Calculated properties

LDA run on CK2Sn2Te in P3m1, No. 156, (11-20) slab, 3.8 Å thin film finished: electronic DOS in a window of about ±0.2 eV centered on the Fermi energy = 0.602 states/eV per atom
PBEsol run on strontium disilicide (SrSi2) in R-3m, No. 166, (11-20) slab, 3.9 Å thin film (remark: doubtful) finished: electronic DOS in a window of about ±0.2 eV centered on the Fermi energy = 0.307 states/eV per atom
LDA run on HfNbSe4 in P2/m, No. 10 finished: electronic DOS in a window of about ±0.2 eV centered on the Fermi energy = 0.436 states/eV per atom
RPBE run on GePt2Si in Pmn21, No. 31, (100) slab, 3.6 Å thin film (remark: doubtful) finished: electronic DOS in a window of about ±0.2 eV centered on the Fermi energy = 0.456 states/eV per atom
PBE+D3(BJ) run on sodium thallide (NaTl) in Pm-3m, No. 221, (110) slab, 10.9 Å thin film finished: electronic DOS in a window of about ±0.2 eV centered on the Fermi energy = 0.552 states/eV per atom
PBE run on η-AuSn4 in Ccce, No. 68 finished: electronic DOS in a window of about ±0.2 eV centered on the Fermi energy = 0.449 states/eV per atom
optB88-vdW run on CHfN2Ti2 in Imm2, No. 44, (010) slab, 4.3 Å thin film finished: electronic DOS in a window of about ±0.2 eV centered on the Fermi energy = 0.492 states/eV per atom
PBEsol run on C3Mo2W in P-6m2, No. 187 finished: electronic DOS in a window of about ±0.2 eV centered on the Fermi energy = 0.190 states/eV per atom
PBEsol run on Li2AgCd in F-43m, (110) surface, 11.4 Å film (remark: doubtful) finished: electronic DOS in a window of about ±0.2 eV centered on the Fermi energy = 0.396 states/eV per atom
BLYP run on AgPb, (110) film, thickness ≈ 13 Å, Li substituted for the outermost Ag finished: electronic DOS in a window of about ±0.2 eV centered on the Fermi energy = 0.348 states/eV per atom
LDA run on Al2InMgSi2 in Pmn21, No. 31, (100) slab, 7.9 Å thin film finished: electronic DOS in a window of about ±0.2 eV centered on the Fermi energy = 0.428 states/eV per atom
r2SCAN run on titanium monosilicide (TiSi) in Cmmm, No. 65, (010) slab, 4.1 Å thin film finished: electronic DOS in a window of about ±0.2 eV centered on the Fermi energy = 0.398 states/eV per atom
PBEsol run on CGe3Si2 in P3m1, No. 156, (11-20) slab, 5.6 Å thin film finished: electronic DOS in a window of about ±0.2 eV centered on the Fermi energy = 0.267 states/eV per atom
PBE run on orthorhombic platinum silicide in Pnma, No. 62, (001) slab, 14.8 Å thin film finished: electronic DOS in a window of about ±0.2 eV centered on the Fermi energy = 0.347 states/eV per atom
r2SCAN run on CrSi2 in I4/mmm, (110) surface, 6.5 Å film (remark: doubtful) finished: electronic DOS in a window of about ±0.2 eV centered on the Fermi energy = 0.819 states/eV per atom
WC run on B2 CoGa, (110) slab, 12.2 Å thin film finished: electronic DOS in a window of about ±0.2 eV centered on the Fermi energy = 0.602 states/eV per atom